Calculated properties

polycrystalline C54 TiSi2 interconnect line with no liner, trench twice as deep as wide, 295 K, diffuse (p = 0) walls, grain length equal to conductor width
functional: r2SCAN + a Boltzmann-Landauer line model
remark: not checked against measurements; some of the line model's inputs missed their lab checks; the comparison may favor copper
resistance relative to a 1 nm-lined Cu line at a trench width of 10 nm: 3.22
resistance relative to a 1 nm-lined Cu line at a trench width of 20 nm: 4.28
resistance relative to a 1 nm-lined Cu line at a trench width of 50 nm: 5.33